First-principles data

Calculations on interstitial H in amorphous In-Sn-Zn oxide (In:Sn:Zn = 4:1:1) (charge +1, as a hydroxyl whose O is bonded to Sn at 2.05 Å, In at 2.42 Å, with the next O 1.63 Å from H) with r²SCAN (remark: a learned potential made the glass; this method's wavenumbers just missed their lab check) yield a harmonic O-H stretch wavenumber of 3138 cm-1, a O-H bond length of 0.993 Å and a Bader charge of H of 0.61 e.
With rev-vdW-DF2, we obtain for CH2CH(CH)O(ads) on Ir(100) a net Bader charge on the adsorbate of -0.69 e, a work function change on adsorption (one adsorbate per 1.19 nm²) of -0.57 eV and a highest harmonic wavenumber of the adsorbate of 3011 cm-1.